Calculated properties

Q: What does harmonic transition-state theory on rev-vdW-DF2 give for *SiH2OH → *SiHOH + *H over Ru(0001) (remark: this method missed its lab check on barriers; a bond is so stretched that an adsorbate may be little more than its pieces)?
A: The decadic logarithm of the forward rate coefficient in s⁻¹ at 200 °C is 13.0, the decadic logarithm of the forward rate coefficient in s⁻¹ at 300 °C is 13.0, the decadic logarithm of the forward rate coefficient in s⁻¹ at 400 °C is 13.0 and the log₁₀(k_−1/s⁻¹), reverse step, per site with θ = 1 for each reacting adsorbate, T = 300 °C is 10.0.

Task: estimate the harmonic transition-state theory on RPBE//rev-vdW-DF2 result for *CH2CHC → *CHCHC + *H over Rh(211).
Answer: decadic logarithm of the forward rate coefficient in s⁻¹ at 200 °C 9.9, decadic logarithm of the forward rate coefficient in s⁻¹ at 300 °C 10.4, decadic logarithm of the forward rate coefficient in s⁻¹ at 400 °C 10.8 and log₁₀(k_−1/s⁻¹), reverse step, per site with θ = 1 for each reacting adsorbate, T = 300 °C 7.7

Q: What does harmonic transition-state theory on optB88-vdW//rev-vdW-DF2 give for *SiHBr2 → *SiHBr + *Br over Mo(111) (remark: the same calculation in rev-vdW-DF2 missed its lab check on barriers; a reactant or product has no intact minimum; further bonds break past the saddle)?
A: The decadic logarithm of the forward rate coefficient in s⁻¹ at 200 °C is 11.5, the decadic logarithm of the forward rate coefficient in s⁻¹ at 300 °C is 11.8 and the decadic logarithm of the forward rate coefficient in s⁻¹ at 400 °C is 11.9.

Q: What does harmonic transition-state theory on RPBE//rev-vdW-DF2 give for scission of SiH3F* into SiH3* and F* on the (011) face of PtSi terminated by Si (axes b < a < c) (remark: the reactant is unbound in this method, so this means little)?
A: The decadic logarithm of the forward rate coefficient in s⁻¹ at 200 °C is 3.2, the decadic logarithm of the forward rate coefficient in s⁻¹ at 300 °C is 4.7 and the decadic logarithm of the forward rate coefficient in s⁻¹ at 400 °C is 5.7.

Q: What does harmonic transition-state theory on RPBE//rev-vdW-DF2 give for the splitting of adsorbed SiI3N(CH3)2 into adsorbed SiI2N(CH3)2 and one iodine adatom on the silicon-terminated (10-11) plane of hexagonal MoSi2 (remark: the surface itself rearranges; the reactant is unbound in this method, so this means little)?
A: The decadic logarithm of the forward rate coefficient in s⁻¹ at 200 °C is 7.3, the decadic logarithm of the forward rate coefficient in s⁻¹ at 300 °C is 8.3 and the decadic logarithm of the forward rate coefficient in s⁻¹ at 400 °C is 9.0.

Task: estimate the harmonic transition-state theory on r2SCAN+rVV10//rev-vdW-DF2 result for the reaction Al(Me-amd)I* → AlI* + Me-amd* on Al/Sc-terminated Al3Sc(111) (Me-amd: N,N'-dimethylacetamidinate) (remark: the same calculation in rev-vdW-DF2 missed its lab check on barriers; DFT didn't follow the whole path).
Answer: decadic logarithm of the forward rate coefficient in s⁻¹ at 200 °C 5.0, decadic logarithm of the forward rate coefficient in s⁻¹ at 300 °C 6.0, decadic logarithm of the forward rate coefficient in s⁻¹ at 400 °C 6.7 and log₁₀(k_−1/s⁻¹), reverse step, per site with θ = 1 for each reacting adsorbate, T = 300 °C 8.9

Q: What does harmonic transition-state theory on RPBE//rev-vdW-DF2 give for *N2O → *NO + *N over Ir(111) (remark: the reactant is unbound in this method, so this means little)?
A: The decadic logarithm of the forward rate coefficient in s⁻¹ at 200 °C is 9.7, the decadic logarithm of the forward rate coefficient in s⁻¹ at 300 °C is 10.3 and the decadic logarithm of the forward rate coefficient in s⁻¹ at 400 °C is 10.7.

Q: What does harmonic transition-state theory on RPBE//rev-vdW-DF2 give for the reaction TaI5* + AlCl2* → TaI4* + AlCl2I* on the Al-terminated Al3Ta(110) surface (remark: a lower minimum lies just before the saddle)?
A: The common logarithm of the rate constant of the forward reaction in s⁻¹ per site, at 200 °C and unit coverages is 11.0, the common logarithm of the rate constant of the forward reaction in s⁻¹ per site, at 300 °C and unit coverages is 11.2 and the common logarithm of the rate constant of the forward reaction in s⁻¹ per site, at 400 °C and unit coverages is 11.3.